Computed values

Calculations on AgInZrTe3 (P21/m) with r2SCAN+rVV10 yield a formation energy of -0.61 eV/atom.

Calculations on tantalum carbide (Ta3C2) (R-3c, #167) with DFT-r2SCAN yield an imaginary dielectric function ε_2 (interband only) at 0.5 eV of 24, an imaginary dielectric function ε_2 (interband only) at 0.75 eV of 19, an imaginary dielectric function ε_2 (interband only) at 1 eV of 25, an imaginary dielectric function ε_2 (interband only) at 1.25 eV of 31, an imaginary dielectric function ε_2 (interband only) at 1.5 eV of 29 and an imaginary dielectric function ε_2 (interband only) at 2 eV of 22.

With r2SCAN+U+rVV10, we obtain for Na2MnGeBr6 (R3, #146) an EFG tensor eigenvalue V_zz for Mn of 0.35 ×10²¹ V/m², a Mn quadrupolar asymmetry parameter η_Q of 0.00, a magnitude of the Mn quadrupole coupling constant of 2.76 MHz, a highest Mn NQR frequency of 0.829 MHz, an EFG tensor eigenvalue V_zz for Ge of -0.056 ×10²¹ V/m² and a Ge quadrupolar asymmetry parameter η_Q of 0.92.

With r2SCAN+rVV10, we obtain for Ba5Cd2Sb5F (Cmcm, #63) a C11 of 78.2 GPa, a C12 of 24.7 GPa, a C13 of 26.9 GPa, a C22 of 55.6 GPa, a C23 of 24.2 GPa and a C33 of 60.4 GPa.